First-principles data

Calculations on CsAu4Cd4 (P4/mmm) with r2SCAN+rVV10 yield a density of 10.91 g/cm³, a cohesive energy of 2.53 eV/atom and a states at Fermi level of 0.32 per eV per atom.

With r2SCAN+rVV10, we obtain for In4N2S3 (C2/m) a net moment of 0.00 μB/atom.

With the free ion's multiplets, we obtain for CeCo6Ni6B6 (R-3m) a free f ion's effective moment at 300 K of 2.6 μB.

With HSE06, we obtain for Cs6Ca5In4Cl20 (P1) a computed band gap of 4.37 eV.

Calculations on Cu3In3Se4Br4 (P-4) with DD-r2SCANH with spin-orbit coupling yield a computed band gap of 1.52 eV.

With r2SCAN+rVV10, from the Fermi surface, we obtain for BaGe3 (P63/mmc) a mean plasma frequency of 5.81 eV.

Calculations on alpha-HgI2 (P42/nmc) with r2SCAN+D4 yield a net moment of 0.00 μB/atom.

With HSE06, we obtain for NaCaScBr6 (P312) a computed band gap of 4.52 eV.

Calculations on PaNiIn (F-43m) (temperature: 300) with Boltzmann equation in PET-OMat (on a structure that the potential relaxed and DFT didn't) yield a free path beyond which half of the heat is carried at 300 K by the Boltzmann equation in a learned potential of 26.9 nm.

With r²SCAN, we obtain for Li2MgIn (F-43m) a density of 3.25 g/cm³, an energy above competing phases of 5 meV/atom, a cohesive energy of 2.11 eV/atom and a states at Fermi level of 0.28 per eV per atom.

With r2SCAN with independent particles and HSE06's gap, we obtain for LiCuZrS3 (Cmcm) a limiting solar efficiency of a film 50 nm thick of 12.1 %.

Calculations on LiCuSn (P63/mmc) (wavelength: 250, thickness: 10) with PBEsol yield a yellowness b* of 2, a chroma C* of 2, a share of sunlight that a flat surface absorbs of 27 %, a transmittance of daylight through a film 10 nm thick of 24 %, a width of the hyperbolic range of photon energy of 0.00 eV and a contrast of the reflectance between polarisations at 250 nm of 8 points.